First-principles data

When Ca2Ti2SnO8 (space group C2/m) (uniaxial strain ∥ [001]: -3%) is calculated with MACE-MPA-0+D3(BJ) (machine-learned potential), the strain energy Es is 6.462 meV atom⁻¹ and the applied uniaxial stress (σ > 0 for tension) is -5.206 GPa.
We ran PET-OMat-S (machine-learned potential) on FeB-type TiSi (space group Pnma) (+3.6% shear strain between [001] and [100]) and found that its strain energy Es is 5.988 meV atom⁻¹ and its τ_shear is 3.479 GPa.